Calculated properties

When an O atom (bonded to 1 In, 1 Ga and 1 Zn; 1.74 Å from the defect) at interstitial H (charge -1; as a hydroxyl; nearest metals Ga at 2.4 Å, Zn at 2.5 Å, Zn at 2.6 Å, In at 2.7 Å and In at 2.8 Å) in a-InGaZnO4 (cooling rate 3 K/ps) is calculated with DFT (r2SCAN) (remark: such values missed their lab check; a learned potential made the glass; metals trap two of the electrons, and in HSE06 such forms are almost never as stable as charge +1; includes a lasting rearrangement of the glass; the sign means little, as η is near 1), the nuclear quadrupole coupling constant C_Q of ¹⁷O is -3.94 MHz and the ηQ is 0.95.